With HSE06, we obtain for hexagonal TiNbSnC (No. 186) a theoretical band-gap energy of 0.00 eV.
With r2SCAN, we obtain for tetragonal CsCdP (No. 129) a mass per unit volume of 5.085 g/cm3, an average nearest-neighbor distance ⟨d_NN⟩ of 3.016 Å, a cell length a of 4.565 Å, a c-axis length of 8.661 Å and a mean bond length between the Cs site and its 13 nearest neighbours of 3.855 Å.
With PBEsol, we obtain for tetragonal Ga₂SbP (No. 115) a volume of 24.1 Å3/atom.
With r2SCAN, we obtain for trigonal Hf₃VP₄ (No. 156) (remark: doubtful) a min. optical phonon freq. at Γ (imag. as negative) of 85.71 cm⁻¹.
With PBEsol, we obtain for Ti₂AlN MAX phase ([0001]–[112̄0] shear strain: +1.12%) a bulk resistivity at room temperature of 18.2 μΩ-cm. As measured, unstrained Ti2AlN (211 MAX phase, P63/mmc) has a resistivity of 34.3 μΩ cm (300 K, sample b, residual resistivity ratio 2.8).
With RPA@PBEsol, we obtain for Fe2SnSi3 (I4mm) (remark: doubtful: it includes the strain energy of another functional's geometry) an energy relative to the composition-weighted average of FeSi₂ and FeSn₂ in their P4/mmm forms of 104.3 meV/atom.
With PET-OMAD-S (machine-learned potential), we obtain for cubic MgTiIrZn (No. 216) a Hill shear modulus of 46.10 GPa, a Young's modulus (Voigt–Reuss–Hill average) of 124.9 GPa, a stiffness matrix element C11 of 173.2 GPa, a stiffness matrix element C12 of 127.6 GPa, a stiffness matrix element C44 of 73.57 GPa and a polycrystalline Poisson's ratio ν (Hill average) of 0.354.
Calculations on rhombohedral In₂Al₃N₄As (No. 160) with PBEsol (remark: without LO-TO splitting) yield a maximum zone-center phonon frequency (no LO-TO splitting) of 750 cm⁻¹.
With LDA, we obtain for hexagonal WMo₂Se₂Te₄ (No. 187) a theoretical direct band gap of 0.564 eV.
With LDA, we obtain for monoclinic MgAgAl₄ (No. 12) (+2.4% biaxial strain in (001), no Poisson relaxation) a density of electronic states g(E) within roughly 0.2 eV on either side of the Fermi level of 0.382 states/eV per atom.
Calculations on trigonal CsK₂F₃ (No. 164) with r2SCAN (remark: without LO-TO splitting) yield a maximum zone-center phonon frequency (no LO-TO splitting) of 276 cm⁻¹.
Calculations on Y2LuAlS6 (R3) (on the lattice of Y2ScAlS6) with TM (remark: doubtful: the cell isn't fully relaxed) yield a theoretical band-gap energy of 2.24 eV.
With PBEsol, we obtain for TaNiGa (F-43m) (+1% biaxial strain in the (001) plane) a min. optical phonon freq. at Γ (imag. as negative) of 195.0 cm⁻¹.
Calculations on trigonal HfTiSe₂Te₂ (No. 156) (+1% (0001) biaxial strain) with r²SCAN+rVV10 yield a density of electronic states g(E) within roughly 0.2 eV on either side of the Fermi level of 0.255 states/eV per atom, a total energy per atom referenced to zero strain of 1.762 meV/atom and a mean in-plane stress σ_∥ (positive = tensile) of 1.094 GPa.
Calculations on AuIn3P2Te2 (P-4m2) with PBEsol yield a min. optical phonon freq. at Γ (imag. as negative) of 16.63 cm⁻¹.
With r2SCAN, we obtain for trigonal GaAl₃N₂P₂ (No. 156) (+3% (0001) biaxial strain) (remark: without LO-TO splitting) a maximum zone-center phonon frequency (no LO-TO splitting) of 706 cm⁻¹.